Simulation summary

r²SCAN run on SbPO5 [P4/nmm] finished: enthalpy of formation = -1.88 eV atom⁻¹
GGA-PBEsol run on VAgSi2 [P4/mmm] finished: (ρλ)_c = 23.53 10⁻¹⁶ Ω m²